First-principles data

SCAN gives ordered AlP₀.₂₅As₀.₇₅ (Cm, no. 8) (Cm-type order, 42% pairs of dissimilar atoms) a calculated bandgap energy of 1.76 eV.